{"formula": "alpha-quartz SiO2", "sg": "P3221", "case": "Mg on Si's site next to N on O's site, charge +2, spin 1/2, about C1 symmetry, nucleus: Mg with 4 O at 1.82 to 2.14 Å, part of the defect, 2.88 Å from the atom with the most spin", "xc": "HSE06", "remark": "the isotropic part lacks core polarization", "principal ²⁵Mg hyperfine value (smallest in size) [MHz]": -2.34, "principal ²⁵Mg hyperfine value (middle in size) [MHz]": -2.51, "principal ²⁵Mg hyperfine value (largest in size) [MHz]": -3.34}
{"formula": "InGaZnO4", "sg": "P2/m", "case": "Mg on Zn's site next to interstitial O, Ga and Zn ordered in rows, charge +1, spin 1/2, about Cs symmetry, nucleus: Mg with 6 O at 1.97 to 2.13 Å, part of the defect, 2.12 Å from the atom with the most spin", "xc": "HSE06", "remark": "the isotropic part lacks core polarization", "principal ²⁵Mg hyperfine value (smallest in size) [MHz]": 1.88, "principal ²⁵Mg hyperfine value (middle in size) [MHz]": 2.62, "principal ²⁵Mg hyperfine value (largest in size) [MHz]": 2.64}